Simulation summary

compound; symmetry; case; theory; remark; result; measured
Fe3Pt13; Amm2, orthorhombic; neutral V_Pt (site 1 of 7), 32 atoms per supercell; GGA-PBEsol; -; "electronic density of states near the Fermi level (within about 0.4 eV) 1.072 states/eV per atom; spin polarization near EF -11.21 %; total spin moment ms of the cell 26.14 μ_B; maximum local spin moment 3.209 μ_B"; -
ZnInGe; P-1, triclinic; -; r²SCAN; doubtful: it relaxed to a cell whose proportions differ from the given one's by over 8%; electronic density of states near the Fermi level (within about 0.4 eV) 0.356 states/eV per atom; -
TaNb3C2; Pmc21; -; r²SCAN; -; "electronic density of states near the Fermi level (within about 0.4 eV) 0.318 states/eV per atom; VRH shear modulus G 135.0 GPa; E_VRH 342.6 GPa; mixing enthalpy with respect to Pnma Nb2C and Pnma Ta2C 5.335 meV atom⁻¹; ν (Hill average) 0.268; polycrystalline longitudinal elastic wave velocity vl 6.681 km/s"; -
La2PtCu3Al4; P-4m2, tetragonal; Tl_Al (site 2 of 3), sublattice concentration 1/16; r²SCAN; -; electronic density of states near the Fermi level (within about 0.4 eV) 0.600 states/eV per atom; -
SrMgAl4; P-3m1; Ag substituting for Mg, 1 in 9; TM; doubtful; electronic density of states near the Fermi level (within about 0.4 eV) 0.499 states/eV per atom; -
NpSi2; C2/c; neutral Si interstitial, 24-atom cell; GGA-PBEsol; -; "electronic density of states near the Fermi level (within about 0.4 eV) 1.731 states/eV per atom; spin polarization near EF 3.28 %; total spin moment ms of the cell 0.652 μ_B; maximum local spin moment 3.336 μ_B"; -
B2 CoAl; -; Sc_Al, sublattice concentration 1/16; r²SCAN; -; electronic density of states near the Fermi level (within about 0.4 eV) 0.441 states/eV per atom; -
V11Ir; Immm; -; OFR2; -; electronic density of states near the Fermi level (within about 0.4 eV) 1.260 states/eV per atom; -
HoCu2Si2; I4/mmm, tetragonal; -; optB86b-vdW+U+SOC; -; "electronic density of states near the Fermi level (within about 0.4 eV) 0.237 states/eV per atom; maximum local spin moment 3.851 μ_B; max. abs. orbital moment on a single atom 2.936 μ_B"; ordered moment = 8.2 μB (for Ho)
Co4Pd3Ni3; P3m1, trigonal; -; OFR2; -; "electronic density of states near the Fermi level (within about 0.4 eV) 1.131 states/eV per atom; spin polarization near EF -67.05 %; maximum local spin moment 1.937 μ_B"; -
Sc2AuAl3; R-3m, rhombohedral; neutral Al_Sc, 24 atoms per supercell; r²SCAN+SOC; -; electronic density of states near the Fermi level (within about 0.4 eV) 0.596 states/eV per atom; -
Hg2MnTcF12; C2/m, monoclinic; -; LDA; -; "electronic density of states near the Fermi level (within about 0.4 eV) 0.543 states/eV per atom; spin polarization near EF -5.00 %; maximum local spin moment 2.628 μ_B"; -